According to LAK on r²SCAN geometries, a Ga atom (neighbours O at 1.80, 1.82 and 1.86 Å; H at 1.69 Å; nearest metal Ga at 3.15 Å; 1.69 Å from the defect) at an O vacancy holding one H (charge -1; as H on metal; the missing O was bonded to 3 In and 1 Ga; nearest metals Zn at 1.4 Å, In at 1.8 Å, In at 2.3 Å, Ga at 3.0 Å and Ga at 3.5 Å) in underdense amorphous InGaZnO4 of density 5.53 g/cm³ (remark: such values missed their lab check; a learned potential made the glass; metals trap two of the electrons, and in HSE06 such forms are almost never as stable as charge +1; includes a lasting rearrangement of the glass) has a gallium-71 quadrupolar coupling C_Q of -20.4 MHz and an EFG asymmetry parameter η of 0.76.